Calculated properties

According to r2SCAN+rVV10, BaBi₂InZn [C2/m, no. 12] has an unscreened plasma frequency of 2.98 eV, a √⟨v_F²⟩ of 6.74 ×10⁵ m/s, a product of resistivity and mean free path of 40.6 ×10⁻¹⁶ Ω m², a minimum unscreened plasma frequency of 1.10 eV, a Drude plasma energy (maximum over directions) of 4.61 eV and a resistivity scaling figure of merit ρλ for the best axis of 19.2 ×10⁻¹⁶ Ω m².

According to DFT-r2SCAN, Mg3NbPd12 [P4/mmm] has an ε1 at 633 nm of -7.5 and an imaginary part of the dielectric constant at a wavelength of 633 nm of 26.

According to r2SCAN+rVV10 shifted to the HSE06 gap, C₆H₁₀N₄O₈S₂Zn [P1̄, no. 2] has a direct absorption edge (α = 1 μm⁻¹) of 6.24 eV, a theoretical absorption onset relative to the band gap of 0.05 eV, a direct absorption edge (α = 10 μm⁻¹) of 6.30 eV, a direct-transition absorption coefficient α(589 nm) of 0.00 per μm and a photovoltaic efficiency limit of a 0.5 μm film from direct optical transitions of 0.0 %.

At the DFT-r2SCAN level, Ca₂Cs₃F₉Sr [P3̄m1, no. 164] shows an electron density-of-states effective mass of 0.46 m₀, a conduction band effective density of states Nc at room temperature of 7.8e+18 cm⁻³, a CB1–CB2 separation of 0.89 eV, an effective mass (holes) of 9.5 m₀, a hole DOS effective mass of 24 m₀ and an effective density of states for holes at room temperature of 3e+21 cm⁻³.

According to DFT-r2SCAN, La8MgNi2Al [Imm2] has a Js of 0.033 T and a spin polarization P at the Fermi energy of 11 %.

According to r2SCAN+rVV10 shifted to the HSE06 gap, Br₄CaEu [P2/m, no. 10] has a direct absorption edge (α = 1 μm⁻¹) of 3.39 eV, a theoretical absorption onset relative to the band gap of 0.06 eV, a direct absorption edge (α = 10 μm⁻¹) of 7.62 eV, a direct-transition absorption coefficient α(589 nm) of 0.00 per μm and a photovoltaic efficiency limit of a 0.5 μm film from direct optical transitions of 1.8 %.

According to DFT-r2SCAN, HfMo₇ [Im3̄m, no. 229] has an unscreened plasma frequency of 6.69 eV, a √⟨v_F²⟩ of 7.77 ×10⁵ m/s and a product of resistivity and mean free path of 9.15 ×10⁻¹⁶ Ω m².

According to DFT-r2SCAN, CuPS₃Tl [P2₁/c, no. 14] has a Tl-site Vzz of -7.80 ×10²¹ V/m², a quadrupole asymmetry parameter for thallium of 0.67, a Cu-site Vzz of 9.98 ×10²¹ V/m², a quadrupole asymmetry parameter for copper of 0.13, an abs(CQ) for Cu of 53.1 MHz and a highest zero-field quadrupole resonance frequency of the Cu nuclei of 26.6 MHz.